Crystal & Method & Remark & Result \\
\hline
amorphous ScYO3/single-layer WSe2 gate stack & dielectric-dependent PBE0 & a learned potential made the glass; this method failed its lab check & calculated Eg of the dielectric 5.879 eV \\
NbB in contact with β-Ga2O3(100) & r2SCAN with HSE06 band edges & this method failed its lab check & n-type SBH 0.16 eV; p-type SBH 4.03 eV \\
CaF2(111) with a Tm(10-11) overlayer & r2SCAN+rVV10 & this method failed a lab check: work of separation & work of separation per unit area 0.89 J m⁻² \\
HfO2(100) (polar orthorhombic hafnia type)/Rh(111) interface & r2SCAN+rVV10 & - & equilibrium interface separation deq 1.64 Å \\